Relaxed structures from a DFT study of these cases:
- a Si vacancy with added H near the interface of SiO2 on the polar faces of 4H-SiC
- a Si vacancy near the interface of SiO2 on the polar faces of 4H-SiC

They can include metastable forms and reference structures, such as a clean host or a free molecule. Learned potentials proposed many of the starting structures, and made any amorphous part.

A periodic cell (C91H9O63Si119, charge -1), relaxed in r2SCAN:
282
Lattice="11.0972 0 0 -0.4268 11.089 0 -0.8096 0.6209 25.9901" pbc="T T T"
C 4.052 4.627 0.502
C 4.924 1.625 0.641
C 3.164 7.617 0.629
C 7.952 1.034 0.73
C 0.963 5.292 0.723
C 6.149 6.854 0.697
C 8.267 9.019 0.696
C 10.841 0.103 0.758
C 1.876 2.373 0.752
C 10.004 3.043 0.779
C 7.023 3.881 0.773
C 9.174 6.058 0.81
C 0.174 8.28 0.797
C 5.295 9.807 0.777
C 2.309 10.551 0.752
Si 3.616 2.889 1.23
Si 2.745 5.844 1.17
Si 6.587 2.166 1.345
Si 5.729 5.121 1.293
Si 7.845 7.313 1.35
Si 4.87 8.077 1.333
Si 1.886 8.809 1.341
Si 7.024 10.313 1.267
Si 1.45 0.652 1.375
Si 0.596 3.57 1.38
Si 8.728 4.309 1.387
Si -0.235 6.576 1.432
Si 9.974 9.49 1.373
Si 4.025 11.034 1.358
Si 9.623 1.356 1.49
C 2.74 5.833 3.121
C 6.583 2.141 3.23
C 3.609 2.888 3.156
C 5.718 5.102 3.19
C 7.865 7.31 3.229
C 4.868 8.063 3.213
C 1.894 8.796 3.227
C 7.023 10.302 3.186
C 4.024 11.026 3.235
C 1.458 0.659 3.253
C 9.591 1.378 3.323
C 0.608 3.599 3.256
C 8.725 4.346 3.257
C -0.233 6.562 3.283
C 9.989 9.511 3.252
Si 5.298 3.377 3.841
Si 2.329 4.115 3.82
Si 4.438 6.331 3.824
Si 6.581 8.562 3.837
Si 6.16 0.419 3.86
Si 3.173 1.168 3.856
Si 0.199 1.885 3.918
Si 8.287 2.622 3.889
Si 10.434 4.834 3.89
Si 7.427 5.585 3.854
Si 1.485 7.062 3.85
Si 9.571 7.795 3.888
Si 3.595 9.297 3.865
Si 0.607 10.017 3.879
Si 8.715 10.741 3.897
C 6.157 0.406 5.749
C 5.3 3.37 5.738
C 2.33 4.114 5.728
C 7.429 5.586 5.742
C 4.441 6.333 5.724
C 1.481 7.063 5.742
C 6.578 8.555 5.732
C 3.171 1.162 5.755
C 0.189 1.887 5.789
C 8.284 2.621 5.765
C 10.431 4.839 5.766
C 9.572 7.798 5.766
C 3.594 9.294 5.755
C 0.607 10.02 5.769
C 8.711 10.745 5.774
Si 1.468 0.659 6.408
Si 9.567 1.385 6.389
Si 6.572 2.128 6.38
Si 3.6 2.882 6.39
Si 0.627 3.618 6.385
Si 8.715 4.35 6.375
Si 5.716 5.101 6.364
Si 2.749 5.833 6.383
Si -0.229 6.569 6.375
Si 7.852 7.318 6.368
Si 4.872 8.057 6.376
Si 1.893 8.789 6.391
Si 9.996 9.522 6.405
Si 7.003 10.267 6.401
Si 4.024 11.016 6.394
C 8.717 4.347 8.246
C 5.712 5.102 8.242
C -0.226 6.573 8.245
C 7.848 7.323 8.238
C 1.464 0.661 8.293
C 9.565 1.382 8.255
C 6.566 2.119 8.256
C 3.599 2.877 8.285
C 0.63 3.619 8.259
C 2.743 5.83 8.273
C 4.872 8.055 8.263
C 1.889 8.79 8.274
C 9.995 9.526 8.284
C 7.001 10.271 8.285
C 4.02 11.012 8.285
Si 6.978 3.849 8.845
Si 9.148 6.105 8.834
Si 7.861 0.91 8.922
Si 4.869 1.642 8.947
Si 1.895 2.392 8.933
Si 10.024 3.097 8.859
Si 4.019 4.601 8.924
Si 1.038 5.338 8.919
Si 6.15 6.823 8.9
Si 3.169 7.556 8.917
Si 0.182 8.292 8.912
Si 8.28 9.036 8.921
Si 5.295 9.776 8.934
Si 2.318 10.513 8.924
Si -0.68 11.256 8.919
C 10.037 3.083 10.718
C 6.968 3.84 10.692
C 9.146 6.107 10.675
C 7.863 0.918 10.814
C 1.892 2.399 10.836
C 4.021 4.601 10.827
C 1.034 5.333 10.825
C 6.147 6.82 10.786
C 3.165 7.558 10.8
C 0.174 8.286 10.798
C 8.277 9.034 10.809
C 5.293 9.776 10.824
C 2.311 10.515 10.809
C -0.685 11.263 10.808
C 4.865 1.642 10.87
Si 8.715 4.347 11.114
Si 1.456 0.663 11.423
Si 5.756 5.088 11.401
Si -0.28 6.551 11.416
Si 7.851 7.296 11.428
Si 1.882 8.786 11.43
Si 9.99 9.53 11.418
Si 9.564 1.412 11.471
Si 6.594 2.151 11.463
Si 3.587 2.893 11.509
Si 0.588 3.613 11.47
Si 2.749 5.843 11.464
Si 4.885 8.053 11.485
Si 6.999 10.263 11.481
Si 4.012 10.985 11.491
C 8.737 4.3 12.838
C 1.462 0.667 13.28
C 5.802 5.061 13.277
C -0.295 6.52 13.32
C 7.999 7.131 13.261
C 4.768 8.004 13.319
C 1.854 8.79 13.304
C 10.001 9.546 13.285
C 7.037 10.417 13.295
C 9.577 1.44 13.446
C 6.599 2.175 13.392
C 0.553 3.615 13.425
C 2.763 5.843 13.365
C 4.003 10.973 13.407
C 3.566 2.909 13.47
Si 7.622 5.408 13.823
Si 8.341 2.848 13.899
Si 10.181 4.779 13.868
Si 4.569 6.32 13.922
Si 1.419 7.064 13.909
Si 9.567 7.815 13.884
Si 0.598 10.034 13.901
Si 6.159 0.399 13.974
Si 3.153 1.133 13.97
Si 0.211 1.863 14.005
Si 5.33 3.405 13.968
Si 2.236 4.188 14.05
Si 3.57 9.196 14.026
Si 8.686 10.743 13.952
C 8.703 4.376 15.162
H 6.64 8.425 15.241
H 1.263 7.134 15.358
O 9.567 7.951 15.513
O 6.034 0.456 15.597
O 2.949 1.022 15.607
O 5.494 3.618 15.604
O 4.786 6.164 15.562
O 0.659 10.205 15.551
O 8.718 10.499 15.591
O 0.419 1.653 15.672
O 1.997 4.474 15.676
O 3.331 8.944 15.657
O 7.035 8.464 16.124
Si 1.524 0.538 16.232
H 8.681 4.419 16.248
Si 8.564 9.009 16.238
Si 5.185 4.915 16.521
Si 6.209 0.794 17.145
H 10.386 1.735 17.077
Si 2.409 5.135 17.104
O 2.463 6.75 17.118
Si 3.101 8.249 17.113
O 7.438 1.832 17.32
O 3.886 4.568 17.43
O 4.877 1.518 17.745
O 6.282 5.264 17.656
O 4.562 8.2 17.798
O 8.972 9.01 17.792
O 1.221 11.499 17.837
O 10.009 1.542 17.95
O 6.071 10.483 17.912
O 2.1 9.099 18.073
O 1.505 4.586 18.336
Si 8.605 2.174 18.383
O 8.739 3.793 18.538
Si 5.622 9.093 18.615
O 8.985 6.501 18.719
Si 1.494 10.32 18.943
Si 8.466 8.024 18.964
O 6.855 8.134 19.029
Si 4.557 2.237 19.161
O 2.989 2.603 19.316
Si 5.884 5.059 19.25
O 5.471 3.514 19.467
Si 8.707 5.101 19.493
Si 1.88 3.713 19.66
H 4.845 5.978 19.708
O 0.093 10.02 19.689
O 8.165 1.468 19.778
O 4.895 9.543 19.986
O 7.229 5.26 20.134
O 0.52 3.014 20.205
O 2.536 10.665 20.16
O 4.992 1.162 20.282
O 9.084 8.568 20.349
O 9.792 4.887 20.67
Si 4.09 10.757 20.653
Si -0.983 9.704 20.848
O 2.427 4.668 20.886
Si 8.672 1.177 21.276
Si -0.523 3.617 21.302
O 9.262 11.001 21.318
O 9.521 2.486 21.739
O 1.045 6.715 21.763
O -0.21 9.059 22.124
O 7.356 0.939 22.215
Si 1.645 5.262 22.18
O 4.528 10.67 22.217
O 0.406 4.231 22.507
Si 0.19 7.649 22.773
Si 5.624 11.526 23.062
O 9.957 6.806 23.207
O 2.528 5.521 23.512
O 5.218 1.57 23.83
O 8.826 4.457 24.095
O 1.135 7.9 24.071
O 4.093 3.695 24.22
O 9.76 2.028 24.318
O 5.077 5.982 24.312
O 3.929 8.174 24.27
O 6.668 8.243 24.277
O 2.377 10.105 24.331
O 8.703 10.369 24.331
O 6.157 10.653 24.303
O -0.007 11.236 24.33
O 2.618 1.572 24.361
Si 9.582 5.875 24.468
Si 3.672 5.173 24.609
Si 4.069 2.198 24.747
Si 5.315 7.506 24.821
Si 2.436 8.552 24.774
Si 7.308 9.667 24.834
Si 1.492 11.311 24.901
Si 9.625 11.621 24.885
Si 8.791 3.119 25.043
O 7.437 2.137 25.321
O -0.103 5.655 25.283
O 8.537 6.758 25.35
H 0.984 3.006 25.647
H 6.245 4.489 25.668
H -0.655 8.854 25.692
H 4.453 10.438 25.674

A periodic cell (C91H9O63Si119, net moment 1 μB), relaxed in r2SCAN:
282
Lattice="11.0972 0 0 -0.4268 11.089 0 -0.8096 0.6209 25.9901" pbc="T T T"
C 4.062 4.632 0.498
C 4.932 1.631 0.637
C 3.174 7.622 0.625
C 7.96 1.038 0.726
C 1.885 2.378 0.748
C 0.972 5.298 0.718
C 6.159 6.86 0.693
C 8.276 9.024 0.692
C 2.317 10.556 0.747
C 10.85 0.108 0.753
C 10.013 3.048 0.775
C 7.032 3.886 0.768
C 9.183 6.063 0.806
C 0.183 8.285 0.793
C 5.303 9.812 0.773
Si 3.625 2.895 1.223
Si 2.754 5.85 1.161
Si 6.595 2.171 1.338
Si 5.738 5.126 1.285
Si 7.854 7.318 1.343
Si 4.879 8.082 1.326
Si 1.896 8.815 1.333
Si 7.033 10.318 1.259
Si 1.459 0.657 1.367
Si 0.605 3.575 1.372
Si 8.737 4.314 1.38
Si -0.226 6.581 1.425
Si 9.983 9.496 1.366
Si 4.033 11.039 1.351
Si 9.632 1.361 1.483
C 2.748 5.838 3.117
C 1.466 0.664 3.249
C 6.592 2.146 3.226
C 3.617 2.893 3.152
C 5.726 5.107 3.186
C 7.874 7.315 3.226
C 4.877 8.068 3.209
C 1.902 8.801 3.223
C 9.998 9.517 3.249
C 7.032 10.307 3.181
C 4.032 11.032 3.231
C 9.6 1.383 3.32
C 0.616 3.604 3.252
C 8.733 4.351 3.254
C -0.224 6.567 3.279
Si 3.182 1.174 3.846
Si 5.307 3.382 3.832
Si 2.338 4.12 3.811
Si 7.436 5.59 3.846
Si 4.446 6.336 3.814
Si 1.494 7.067 3.841
Si 6.59 8.567 3.828
Si 6.168 0.424 3.851
Si 0.208 1.891 3.91
Si 8.296 2.628 3.88
Si 10.443 4.839 3.882
Si 9.58 7.8 3.879
Si 3.604 9.302 3.855
Si 0.616 10.022 3.87
Si 8.724 10.746 3.888
C 6.165 0.412 5.745
C 5.308 3.375 5.734
C 2.338 4.119 5.725
C 7.438 5.59 5.738
C 4.449 6.338 5.719
C 1.489 7.069 5.739
C 6.586 8.56 5.728
C 3.179 1.168 5.751
C 0.197 1.892 5.786
C 8.293 2.626 5.762
C 10.439 4.844 5.762
C 9.581 7.803 5.763
C 3.602 9.299 5.751
C 0.616 10.026 5.766
C 8.72 10.75 5.77
Si 1.477 0.664 6.397
Si 9.575 1.391 6.379
Si 6.581 2.133 6.37
Si 3.608 2.887 6.379
Si 0.635 3.623 6.375
Si 8.723 4.355 6.366
Si 5.725 5.105 6.353
Si 2.757 5.837 6.372
Si -0.22 6.574 6.365
Si 7.861 7.323 6.356
Si 4.88 8.062 6.362
Si 1.901 8.795 6.38
Si 10.005 9.527 6.393
Si 7.011 10.273 6.388
Si 4.032 11.021 6.382
C 8.726 4.352 8.245
C 5.721 5.107 8.237
C -0.218 6.578 8.243
C 7.857 7.328 8.233
C 1.473 0.666 8.29
C 9.573 1.388 8.253
C 6.575 2.124 8.254
C 3.607 2.881 8.281
C 0.638 3.624 8.256
C 2.752 5.835 8.27
C 4.879 8.06 8.258
C 1.897 8.796 8.271
C 10.004 9.532 8.28
C 7.009 10.277 8.281
C 4.027 11.018 8.28
Si 6.987 3.854 8.835
Si 9.157 6.109 8.824
Si 7.87 0.917 8.908
Si 4.877 1.648 8.936
Si 1.904 2.397 8.923
Si 10.034 3.102 8.851
Si 4.027 4.605 8.913
Si 1.046 5.342 8.909
Si 6.158 6.826 8.881
Si 3.174 7.561 8.901
Si 0.19 8.297 8.901
Si 8.289 9.042 8.902
Si 5.302 9.782 8.913
Si 2.325 10.519 8.914
Si -0.671 11.262 8.909
C 10.045 3.089 10.716
C 6.978 3.846 10.688
C 9.155 6.112 10.674
C 7.873 0.927 10.815
C 1.9 2.405 10.832
C 4.03 4.606 10.823
C 1.042 5.338 10.821
C 6.154 6.825 10.778
C 3.168 7.56 10.797
C 0.18 8.292 10.795
C 8.285 9.039 10.802
C 5.3 9.782 10.818
C 2.32 10.52 10.806
C -0.676 11.268 10.804
C 4.873 1.647 10.868
Si 8.724 4.35 11.109
Si 1.465 0.67 11.416
Si 5.763 5.089 11.39
Si -0.268 6.556 11.406
Si 7.861 7.298 11.39
Si 4.884 8.055 11.435
Si 1.885 8.794 11.421
Si 10.001 9.537 11.408
Si 7.009 10.273 11.431
Si 9.58 1.418 11.462
Si 6.599 2.16 11.454
Si 3.594 2.898 11.503
Si 0.598 3.618 11.462
Si 2.755 5.841 11.455
Si 4.016 10.994 11.483
C 8.744 4.308 12.836
C 8.021 7.125 13.245
C 1.469 0.674 13.275
C 5.811 5.069 13.271
C -0.289 6.526 13.313
C 4.715 7.995 13.295
C 1.856 8.797 13.301
C 10.007 9.553 13.282
C 7.053 10.482 13.27
C 9.589 1.443 13.449
C 6.608 2.183 13.389
C 0.562 3.622 13.421
C 2.774 5.848 13.363
C 4.008 10.982 13.409
C 3.574 2.917 13.47
Si 7.624 5.391 13.829
Si 8.353 2.854 13.899
Si 10.19 4.783 13.867
Si 4.562 6.286 13.929
Si 1.421 7.069 13.91
Si 9.597 7.825 13.887
Si 0.606 10.047 13.9
Si 6.14 0.442 13.989
Si 3.153 1.145 13.973
Si 0.225 1.873 14.007
Si 5.335 3.411 13.971
Si 3.537 9.228 14.042
Si 8.732 10.761 13.964
Si 2.241 4.191 14.055
C 8.712 4.376 15.164
H 6.632 8.355 15.287
H 1.266 7.143 15.358
O 9.574 7.949 15.512
O 0.66 10.215 15.548
O 6.046 0.449 15.604
O 2.955 1.022 15.605
O 5.509 3.631 15.601
O 4.819 6.179 15.558
O 8.706 10.482 15.588
O 0.432 1.663 15.669
O 1.999 4.487 15.673
O 3.34 8.955 15.662
O 7.051 8.439 16.148
Si 1.53 0.545 16.241
H 8.687 4.417 16.249
Si 8.577 8.999 16.257
Si 5.2 4.923 16.531
H 10.409 1.78 17.099
Si 2.412 5.143 17.108
O 2.474 6.759 17.103
Si 3.108 8.258 17.128
Si 6.223 0.795 17.16
O 7.453 1.831 17.314
O 3.892 4.578 17.417
O 4.887 1.517 17.743
O 6.293 5.276 17.661
O 4.574 8.207 17.793
O 8.985 9.008 17.803
O 1.226 11.503 17.84
O 6.087 10.478 17.911
O 10.017 1.544 17.952
O 2.104 9.108 18.075
O 1.511 4.593 18.335
Si 8.614 2.178 18.389
O 8.745 3.798 18.53
Si 5.629 9.096 18.628
O 8.991 6.504 18.719
Si 8.475 8.023 18.982
O 6.862 8.137 19.035
Si 1.495 10.326 18.955
Si 4.564 2.24 19.162
O 2.998 2.611 19.302
Si 5.897 5.062 19.261
O 5.484 3.515 19.453
Si 8.721 5.102 19.496
Si 1.888 3.718 19.663
H 4.855 5.979 19.715
O 0.092 10.023 19.687
O 8.168 1.47 19.777
O 4.89 9.548 19.987
O 7.243 5.26 20.139
O 0.53 3.015 20.202
O 2.537 10.673 20.166
O 4.996 1.165 20.281
O 9.092 8.569 20.36
O 9.809 4.888 20.665
Si 4.092 10.764 20.663
O 2.438 4.674 20.881
Si -0.976 9.709 20.858
Si 8.678 1.181 21.279
Si -0.51 3.618 21.304
O 9.267 11.005 21.317
O 9.528 2.491 21.733
O 1.053 6.72 21.758
O -0.195 9.067 22.126
O 7.361 0.944 22.213
Si 1.655 5.269 22.178
O 4.536 10.675 22.22
O 0.42 4.233 22.505
Si 0.201 7.652 22.773
Si 5.633 11.531 23.066
O 9.966 6.811 23.203
O 2.539 5.53 23.508
O 5.227 1.577 23.829
O 8.834 4.463 24.09
O 1.145 7.901 24.07
O 4.099 3.701 24.215
O 9.767 2.033 24.311
O 5.088 5.987 24.309
O 3.94 8.179 24.266
O 6.679 8.247 24.271
O 2.386 10.11 24.326
O 8.713 10.373 24.326
O 6.167 10.658 24.305
O 0.001 11.24 24.325
O 2.625 1.578 24.356
Si 9.591 5.881 24.463
Si 3.682 5.179 24.603
Si 4.075 2.205 24.742
Si 5.326 7.511 24.815
Si 2.447 8.557 24.768
Si 7.319 9.67 24.829
Si 1.501 11.315 24.894
Si 9.634 11.626 24.879
Si 8.799 3.124 25.036
O 7.446 2.142 25.317
O -0.095 5.659 25.279
O 8.547 6.764 25.347
H 0.993 3.011 25.642
H 6.254 4.495 25.664
H -0.646 8.859 25.688
H 4.461 10.442 25.67

A periodic cell (C91H9O63Si119, net moment 1 μB), relaxed in r2SCAN:
282
Lattice="11.0972 0 0 -0.4268 11.089 0 -0.8096 0.6209 25.9901" pbc="T T T"
C 4.053 4.628 0.5
C 4.923 1.627 0.638
C 3.166 7.618 0.627
C 7.952 1.033 0.727
C 1.877 2.373 0.749
C 0.964 5.293 0.719
C 6.151 6.855 0.695
C 8.268 9.019 0.693
C 2.309 10.551 0.748
C 10.842 0.103 0.754
C 10.005 3.044 0.776
C 7.024 3.881 0.769
C 9.174 6.058 0.807
C 0.175 8.28 0.794
C 5.296 9.807 0.773
Si 3.617 2.89 1.225
Si 2.746 5.845 1.164
Si 6.587 2.166 1.339
Si 5.73 5.122 1.288
Si 7.846 7.313 1.345
Si 4.871 8.077 1.328
Si 1.887 8.81 1.335
Si 7.025 10.313 1.261
Si 1.451 0.652 1.369
Si 0.597 3.57 1.374
Si 8.729 4.308 1.382
Si -0.234 6.576 1.427
Si 9.975 9.491 1.368
Si 4.025 11.034 1.352
Si 9.624 1.356 1.485
C 2.739 5.833 3.118
C 1.457 0.658 3.25
C 6.583 2.141 3.226
C 3.609 2.888 3.153
C 5.718 5.101 3.188
C 7.865 7.309 3.227
C 4.868 8.062 3.211
C 1.893 8.796 3.224
C 9.989 9.511 3.25
C 7.023 10.302 3.182
C 4.024 11.026 3.232
C 9.591 1.378 3.32
C 0.608 3.599 3.253
C 8.725 4.346 3.255
C -0.232 6.561 3.28
Si 3.173 1.168 3.847
Si 5.298 3.376 3.833
Si 2.329 4.115 3.813
Si 7.427 5.584 3.847
Si 4.437 6.33 3.816
Si 1.485 7.062 3.843
Si 6.581 8.561 3.829
Si 6.16 0.418 3.852
Si 0.199 1.885 3.912
Si 8.287 2.622 3.882
Si 10.434 4.833 3.884
Si 9.571 7.794 3.881
Si 3.595 9.297 3.857
Si 0.607 10.017 3.872
Si 8.715 10.74 3.889
C 6.156 0.405 5.746
C 5.299 3.369 5.735
C 2.329 4.113 5.726
C 7.429 5.584 5.739
C 4.44 6.331 5.72
C 1.48 7.062 5.74
C 6.577 8.554 5.729
C 3.169 1.162 5.752
C 0.188 1.886 5.787
C 8.284 2.619 5.763
C 10.43 4.838 5.764
C 9.572 7.796 5.764
C 3.593 9.293 5.752
C 0.606 10.019 5.767
C 8.711 10.743 5.771
Si 1.467 0.657 6.399
Si 9.566 1.383 6.381
Si 6.571 2.126 6.37
Si 3.598 2.881 6.38
Si 0.626 3.617 6.377
Si 8.715 4.348 6.367
Si 5.715 5.099 6.354
Si 2.748 5.831 6.374
Si -0.229 6.567 6.368
Si 7.852 7.316 6.358
Si 4.87 8.056 6.363
Si 1.891 8.788 6.382
Si 9.996 9.52 6.395
Si 7.002 10.266 6.389
Si 4.022 11.015 6.382
C 8.717 4.344 8.245
C 5.711 5.099 8.237
C -0.227 6.571 8.245
C 7.848 7.32 8.234
C 1.462 0.659 8.291
C 9.564 1.379 8.253
C 6.565 2.117 8.253
C 3.597 2.875 8.281
C 0.629 3.617 8.257
C 2.742 5.828 8.271
C 4.868 8.053 8.257
C 1.886 8.789 8.272
C 9.993 9.523 8.282
C 6.999 10.269 8.281
C 4.016 11.012 8.279
Si 6.978 3.847 8.835
Si 9.148 6.1 8.826
Si 7.86 0.91 8.908
Si 4.867 1.642 8.936
Si 1.894 2.389 8.925
Si 10.025 3.093 8.852
Si 4.017 4.598 8.914
Si 1.037 5.335 8.913
Si 6.148 6.819 8.88
Si 3.165 7.554 8.902
Si 0.179 8.29 8.905
Si 8.278 9.033 8.905
Si 5.291 9.776 8.911
Si 2.314 10.512 8.915
Si -0.681 11.252 8.912
C 10.038 3.077 10.716
C 6.969 3.839 10.687
C 9.147 6.1 10.674
C 7.862 0.919 10.814
C 1.89 2.395 10.834
C 4.02 4.598 10.824
C 1.035 5.33 10.827
C 6.143 6.817 10.775
C 3.158 7.555 10.799
C 0.169 8.283 10.8
C 8.271 9.029 10.806
C 5.286 9.778 10.811
C 2.308 10.513 10.806
C -0.688 11.255 10.809
C 4.862 1.641 10.867
Si 8.717 4.338 11.108
Si 1.452 0.661 11.418
Si 5.754 5.083 11.387
Si -0.277 6.547 11.412
Si 7.852 7.284 11.392
Si 4.876 8.053 11.428
Si 1.875 8.788 11.424
Si 9.986 9.525 11.416
Si 6.992 10.266 11.43
Si 9.568 1.407 11.464
Si 6.589 2.154 11.453
Si 3.583 2.89 11.502
Si 0.589 3.609 11.465
Si 2.749 5.836 11.46
Si 4.004 10.989 11.481
C 8.741 4.285 12.833
C 8.016 7.093 13.237
C 1.454 0.664 13.277
C 5.804 5.063 13.268
C -0.294 6.515 13.321
C 4.715 8.007 13.287
C 1.847 8.792 13.304
C 9.986 9.536 13.293
C 7.023 10.48 13.265
C 6.595 2.18 13.385
C 0.555 3.611 13.424
C 2.778 5.848 13.373
C 3.993 10.981 13.409
C 9.574 1.424 13.453
C 3.563 2.91 13.47
Si 7.622 5.372 13.814
Si 8.344 2.838 13.897
Si 10.183 4.77 13.866
Si 4.574 6.295 13.928
Si 1.414 7.063 13.914
Si 9.575 7.801 13.892
Si 0.589 10.035 13.904
Si 6.124 0.441 13.988
Si 3.137 1.139 13.973
Si 0.21 1.861 14.008
Si 5.325 3.406 13.963
Si 3.533 9.229 14.039
Si 8.704 10.743 13.967
Si 2.235 4.187 14.055
C 8.703 4.361 15.161
H 1.258 7.142 15.362
O 9.525 7.914 15.522
O 6.033 0.472 15.603
O 2.94 1.016 15.606
O 5.497 3.624 15.596
O 4.865 6.194 15.561
O 0.645 10.205 15.553
O 8.672 10.469 15.594
O 0.417 1.654 15.672
O 1.995 4.487 15.675
O 3.331 8.96 15.659
O 6.997 8.548 16.04
Si 1.516 0.537 16.241
H 8.678 4.403 16.247
H 6.694 7.65 16.196
Si 8.55 8.989 16.259
Si 5.197 4.914 16.524
H 10.394 1.778 17.093
Si 2.409 5.149 17.106
O 2.491 6.764 17.1
Si 3.113 8.268 17.124
Si 6.213 0.818 17.155
O 7.441 1.856 17.319
O 3.891 4.581 17.412
O 4.874 1.534 17.741
O 6.29 5.295 17.651
O 4.589 8.228 17.78
O 9.005 9.009 17.799
O 1.216 11.498 17.842
O 6.084 10.508 17.92
O 10.007 1.556 17.952
O 2.114 9.109 18.084
O 1.511 4.609 18.338
Si 8.606 2.191 18.392
O 8.739 3.812 18.54
Si 5.628 9.125 18.629
O 8.986 6.517 18.726
Si 8.482 8.042 18.984
O 6.865 8.153 19.002
Si 1.494 10.327 18.959
Si 4.556 2.253 19.161
O 2.99 2.624 19.307
Si 5.891 5.076 19.255
O 5.478 3.53 19.445
Si 8.715 5.115 19.504
Si 1.881 3.732 19.666
H 4.848 5.996 19.698
O 0.095 10.019 19.696
O 8.164 1.48 19.781
O 4.891 9.559 19.992
O 7.232 5.279 20.137
O 0.52 3.032 20.201
O 2.537 10.682 20.167
O 4.994 1.178 20.279
O 9.077 8.591 20.369
O 9.799 4.904 20.675
Si 4.089 10.777 20.665
O 2.433 4.686 20.885
Si -0.978 9.72 20.867
Si 8.675 1.193 21.283
Si -0.517 3.631 21.309
O 9.272 11.023 21.321
O 9.52 2.506 21.736
O 1.044 6.727 21.761
O -0.207 9.07 22.136
O 7.359 0.95 22.216
Si 1.65 5.278 22.183
O 4.532 10.687 22.221
O 0.415 4.241 22.509
Si 0.19 7.654 22.779
Si 5.631 11.537 23.071
O 9.956 6.809 23.205
O 2.534 5.54 23.511
O 5.225 1.583 23.834
O 8.828 4.458 24.09
O 1.134 7.9 24.077
O 4.08 3.698 24.213
O 9.76 2.028 24.311
O 5.082 5.981 24.312
O 3.931 8.172 24.267
O 6.67 8.245 24.272
O 2.38 10.104 24.327
O 8.706 10.368 24.326
O 6.161 10.656 24.305
O -0.006 11.236 24.325
O 2.62 1.57 24.355
Si 9.582 5.877 24.466
Si 3.674 5.178 24.607
Si 4.066 2.203 24.744
Si 5.318 7.506 24.817
Si 2.439 8.552 24.772
Si 7.311 9.666 24.831
Si 1.494 11.309 24.895
Si 9.627 11.621 24.88
Si 8.793 3.119 25.038
O 7.441 2.136 25.318
O -0.104 5.656 25.28
O 8.536 6.758 25.348
H 0.985 3.006 25.643
H 6.247 4.49 25.665
H -0.655 8.854 25.689
H 4.453 10.437 25.671
